DFT results

## δ-ZnCl2(100), reaction Zn* + 2 Cl* + C2H6(g) → Zn vacancy + ZnCl(C2H5)(g) + HCl(g) at a top Zn atom (originally bonded to 4 Cl), 1.82 nm² cell
rev-vdW-DF2//r²SCAN+rVV10 results
remark: r2SCAN+rVV10 missed its lab check on which materials etch
net reaction energy per atom removed: 3.56 eV

## AlF3 in its bulk form in R-3c, etch reaction AlF3(s) + 2 NH3(g) → AlF(NH2)2(g) + 2 HF(g)
ωB97M-V//r²SCAN+rVV10 results
remark: only r2SCAN+rVV10 has a lab check's verdict
net reaction energy per atom removed: 5.07 eV

## chlorinated m-HfO2(-111) with 9.2 Cl/nm², reaction Hf* + 4 Cl* + 2 Htfac(g) → Hf vacancy + HfCl2(tfac)2(g) + 2 HCl(g) (tfac = trifluoroacetylacetonate) at a top Hf atom (originally bonded to 4 O and 3 Cl), 1.31 nm² cell
HSE06-D3(BJ)//r²SCAN+rVV10 results
remark: r2SCAN+rVV10 missed its lab check on which materials etch; includes the strain of a crowded layer; may include a rearrangement of the surface
net reaction energy per atom removed: 1.15 eV

## fluorinated (010)-oriented beta-phase Ga2O3, fluorine areal density 11.6×10¹⁴ cm⁻², reaction Ga* + 3 F* + 2 HBr(g) → Ga vacancy + GaFBr2(g) + 2 HF(g) at a top Ga atom (originally bonded to 3 F and 2 O), 1.37 nm² cell
r²SCAN+rVV10 results
remark: this method missed its lab check on which materials etch; the surface is metastable, as it has a lower form
net reaction energy per atom removed: 3.89 eV

## ZnF2 (110) surface, reaction Zn* + 2 F* + 2 Ga(NMe2)3(g) → Zn vacancy + Zn(NMe2)2(g) + 2 GaF(NMe2)2(g) at a top Zn atom (originally bonded to 5 F), 1.65 nm² cell
HSE06-D3(BJ)//r²SCAN+rVV10 results
remark: r2SCAN+rVV10 missed its lab check on which materials etch
net reaction energy per atom removed: 3.41 eV

## fluorinated m-ZrO2(-111), F areal density 18.0 × 10¹⁴ cm⁻², reaction Zr* + 4 F* + 2 Hacac(g) → Zr vacancy + ZrF2(acac)2(g) + 2 HF(g) at a top Zr atom (originally bonded to already come out onto the surface, 6.4 Å from its site, and has 6 F), in a rebuilt form of the surface, 1.33 nm² cell
HSE06-D3(BJ)//r²SCAN+rVV10 results
remark: r2SCAN+rVV10 missed its lab check on which materials etch; the surface has many rebuilt forms, and lower ones may exist; the surface is metastable, as it has a lower form
net reaction energy per atom removed: 2.03 eV

## InF3 (01-12) surface, reaction In* + 3 F* + 3 H(Me2amd)(g) → In vacancy + In(Me2amd)3(g) + 3 HF(g) (Me2amd = N,N'-dimethylacetamidinate) at a top In atom (originally bonded to 6 F), 1.17 nm² cell
ωB97M-V//r²SCAN+rVV10 results
remark: r2SCAN+rVV10 missed its lab check on which materials etch
net reaction energy per atom removed: 4.29 eV

## beta-PbF2 (111), reaction Pb* + 2 F* + Al(CH3)3(g) → Pb vacancy + PbF(CH3)(g) + AlF(CH3)2(g) at a top Pb atom (originally bonded to 7 F), 1.35 nm² cell
r²SCAN+rVV10 results
remark: this method missed its lab check on which materials etch; the vacancy's form may be peculiar to r2SCAN+rVV10
net reaction energy per atom removed: 2.28 eV

## β-ZrF4(100) + 1 ZrF4 unit, reaction Zr* + 4 F* + NH3(g) → ZrF4(NH3)(g) at the added Zr atom (originally bonded to 6 F), 1.54 nm² cell
RPBE//r²SCAN+rVV10 results
remark: not checked against measurements
net reaction energy per atom removed: -0.89 eV

## amorphous HfF4 model, reaction Hf* + 4 F* + SiCl4(g) → Hf vacancy + HfF3Cl(g) + SiFCl3(g) at a top Hf atom (originally bonded to 6 F), 1.39 nm² cell
RPBE//r²SCAN+rVV10 results
remark: r2SCAN+rVV10 missed its lab check on which materials etch; one site of one small amorphous model
net reaction energy per atom removed: 0.46 eV

## fluorinated m-ZrO2(-111), F areal density 18.0 × 10¹⁴ cm⁻², reaction Zr* + 4 F* + THF(g) → Zr vacancy + ZrF4(THF)(g) at a top Zr atom (originally bonded to already come out onto the surface, 6.4 Å from its site, and has 6 F), in a rebuilt form of the surface, 1.33 nm² cell
RPBE//r²SCAN+rVV10 results
remark: not checked against measurements; the surface has many rebuilt forms, and lower ones may exist; the surface is metastable, as it has a lower form
net reaction energy per atom removed: 0.42 eV

## NiCl2 (10-14) surface, reaction Ni* + 2 Cl* + CH3COOH(g) → Ni vacancy + NiCl(CH3COO)(g) + HCl(g) at a top Ni atom (originally bonded to 5 Cl), 1.44 nm² cell
HSE06-D3(BJ)//r²SCAN+rVV10 results
remark: r2SCAN+rVV10 missed its lab check on which materials etch
net reaction energy per atom removed: 3.48 eV

## bulk MgCl2 in R-3m, etch reaction MgCl2(s) + NH3(g) → MgCl(NH2)(g) + HCl(g)
ωB97M-V//r²SCAN+rVV10 results
remark: only r2SCAN+rVV10 has a lab check's verdict
net reaction energy per atom removed: 4.17 eV

## HfF4 in its bulk form in C2/c, etch reaction HfF4(s) + 4 C2H6(g) → Hf(C2H5)4(g) + 4 HF(g)
rev-vdW-DF2//r²SCAN+rVV10 results
remark: only r2SCAN+rVV10 has a lab check's verdict
net reaction energy per atom removed: 11.87 eV

## amorphous AlOF, reaction Al* + 3 F* + Si(CH3)3(OCH3)(g) → Al vacancy + AlF2(OCH3)(g) + SiF(CH3)3(g) at a top Al atom (originally bonded to 4 F and 2 O), in a rebuilt form of the surface, 1.39 nm² cell
r²SCAN+rVV10 results
remark: this method missed its lab check on which materials etch; one site of one small amorphous model
net reaction energy per atom removed: 5.52 eV

## LaF3 (0001) surface, reaction La* + 3 F* + HNMe2(g) → La vacancy + LaF2(NMe2)(g) + HF(g) at a top La atom (originally bonded to 9 F), 1.33 nm² cell
rev-vdW-DF2//r²SCAN+rVV10 results
remark: r2SCAN+rVV10 missed its lab check on which materials etch
net reaction energy per atom removed: 6.77 eV

## SnF4 (001) surface, reaction Sn* + 4 F* + 4 CH4(g) → Sn vacancy + Sn(CH3)4(g) + 4 HF(g) at a top Sn atom (originally bonded to 6 F), 1.65 nm² cell
r²SCAN+rVV10 results
remark: this method missed its lab check on which materials etch
net reaction energy per atom removed: 7.90 eV

## CuCl2(001), reaction Cu* + 2 Cl* + 2 NH3(g) → Cu vacancy + CuCl2(NH3)2(g) at a top Cu atom (originally bonded to 4 Cl), 1.67 nm² cell
HSE06-D3(BJ)//r²SCAN+rVV10 results
remark: not checked against measurements; a lower magnetic state may exist; its electronic state is in doubt
net reaction energy per atom removed: 1.34 eV

## MnCl2(10-14), reaction Mn* + 2 Cl* + 2 NH3(g) → Mn vacancy + MnCl2(NH3)2(g) at a top Mn atom (originally bonded to 5 Cl), 1.58 nm² cell
ωB97M-V//r²SCAN+rVV10 results
remark: not checked against measurements
net reaction energy per atom removed: 1.03 eV

## fluorinated (10-10) facet of wurtzite-phase ZnO carrying 11.9 F per square nanometre, reaction Zn* + 2 F* + Zn(C2H5)2(g) → Zn vacancy + 2 ZnF(C2H5)(g) at a top Zn atom (originally bonded to 4 F and 1 O), 1.34 nm² cell
ωB97M-V//r²SCAN+rVV10 results
remark: r2SCAN+rVV10 missed its lab check on which materials etch; the surface is metastable, as it has a lower form
net reaction energy per atom removed: 2.12 eV

## amorphous GaF3 model, reaction Ga* + 3 F* + 3 HCl(g) → Ga vacancy + GaCl3(g) + 3 HF(g) at a top Ga atom (originally bonded to 5 F), 1.39 nm² cell
RPBE//r²SCAN+rVV10 results
remark: r2SCAN+rVV10 missed its lab check on which materials etch; one site of one small amorphous model
net reaction energy per atom removed: 0.60 eV

## bare CaO(100), reaction Ca* + 2 Hacac(g) → Ca vacancy holding 2 H + Ca(acac)2(g) at a top Ca atom (originally bonded to 5 O), 1.37 nm² cell
RPBE//r²SCAN+rVV10 results
remark: r2SCAN+rVV10 missed its lab check on which materials etch
net reaction energy per atom removed: -0.82 eV

## fluorinated (0001)-oriented alpha-phase Al2O3, fluorine areal density 15.3×10¹⁴ cm⁻², reaction Al* + 3 F* + 3 CH3OH(g) → Al vacancy + Al(OCH3)3(g) + 3 HF(g) at a top Al atom (originally bonded to 3 O and 3 F), 1.37 nm² cell
ωB97M-V//r²SCAN+rVV10 results
remark: r2SCAN+rVV10 missed its lab check on which materials etch
net reaction energy per atom removed: 6.17 eV

## fluorinated bixbyite In2O3(111), F areal density 3.4 × 10¹⁴ cm⁻², reaction In* + 3 F* + 3 Hacac(g) → In vacancy + In(acac)3(g) + 3 HF(g) at a top In atom (originally bonded to 3 O and 3 F), 1.78 nm² cell
ωB97M-V//r²SCAN+rVV10 results
remark: r2SCAN+rVV10 missed its lab check on which materials etch
net reaction energy per atom removed: 4.87 eV